Simulation summary

| Compound | Symmetry | Case | Functional | Lowest optical phonon at the zone centre (negative if imaginary) [cm⁻¹] |
|---|---|---|---|---|
| orthorhombic SiGe | No. 51 | - | WC | 90.24 |
| tetragonal MoRu | No. 123 | - | RPBE | 146.5 |
| Li2SrTa2Te7 | I4/mmm | - | PET-MAD-S 1.6 (machine-learned potential) | -66.84 |
| SnBi2Te4 | - | isolated sheet | GGA-PBE | 25.05 |
| cubic Ga4PAs3 | No. 215 | in the unit cell of In4PAs3 | GFN1-xTB (tight binding) | 75.17 |
| monoclinic Cd4SSeTe2 | No. 6 | - | SevenNet-0 (machine-learned potential) | 25.71 |
| tetragonal In2PSb | No. 115 | - | GGA-PBE | 49.01 |
| orthorhombic CdHgMg2Se4 | No. 25 | - | PET-OMAD-S (machine-learned potential) | 24.47 |
| tetragonal Nb2S5 | No. 139 | - | GGA-PBE | -48.33 |
| rhombohedral Rh3Cu3Ni2 | No. 166 | - | SevenNet-l3i5 (machine-learned potential) | 46.64 |
| L10 PtZn | - | biaxially strained by +0.5% in the (001) plane | SevenNet-l3i5 (machine-learned potential) | 135.7 |
| CuPt-ordered InGaSb2 | - | biaxially strained by +2.4% in the (0001) plane | PBE+D3 | 38.34 |
| CuAu-ordered Ga2PAs | P-4m2 | - | PET-OMAD-S (machine-learned potential) | 82.96 |
| trigonal W2Ru | No. 164 | - | r²SCAN | 100.0 |
| tetragonal GeSi2 | No. 119 | under uniaxial strain of -1% in the [001] direction | Tersoff (force field) | 149.1 |
| trigonal WMo2 | No. 164 | +1% biaxial strain in (0001), no Poisson relaxation | GGA-PBEsol | 172.5 |
| tetragonal In5SbAs4 | No. 119 | - | vdW-DF | 32.81 |
| trigonal WSSe | No. 164 | - | optB88-vdW | 24.85 |
| WC-type VN | P-6m2 | - | GGA-PBE | 543.0 |
| hexagonal HfTaN2 | No. 187 | - | GGA-PBEsol | 117.6 |
| cubic RuCuAl | No. 216 | +3% biaxial strain in (111), no Poisson relaxation | PET-MAD-S 1.6 (machine-learned potential) | 174.2 |
| γ-TiAl | P4/mmm | +2% uniaxial strain along [100], other dimensions held | GGA-PBEsol | 264.9 |
| tetragonal WSi2 | - | under uniaxial strain of -0.75% in the [100] direction | GGA-PBE | 255.3 |
| tetragonal Ni2BiBr | No. 115 | - | GGA-PBEsol | 60.13 |